{"formula": "trigonal Ba3Tm2OsO9", "sg": "P-3m1", "xc": "r²SCAN", "atomic volume [Å^3/atom]": 14.9}